Ca2MgAl2Se6 (P1) by PBEsol (remark: doubtful: the cell and its end members may not have kept one structure) -> energy of mixing from Mg3Al2Se6 and Ca3Al2Se6 in the R3 structure 28.31 meV/atom